Compound & Space group & Case & measured & Method & Remark & Calculated band gap [eV] \\
\hline
CdPtNiZn & I-4m2 & - & - & GGA-PBEsol & - & 0.00 \\
AlB4N5 & Imm2 & - & - & HSE06 & - & 4.69 \\
RuRhPtAl3 & Amm2 & -3% biaxial strain in the (001) plane & - & HSE12 & - & 0.00 \\
LiScAlBiO6 & R3 & - & - & SOGGA & - & 1.32 \\
Pb2MgSe2Te & Immm & - & - & GGA-PBEsol & doubtful: the gap is so narrow that the bands may be crossed or inverted & 0.13 \\
Cs2NaIrCl6 & P-3m1 & - & - & evGW0@r²SCAN & - & 5.21 \\
copper germanium selenide & P31m & - & Cu2GeSe3 (diamond type): band gap = 0.8 eV & r²SCAN & - & 0.00 \\
GaSCl & R3m & - & - & DSH & - & 4.98 \\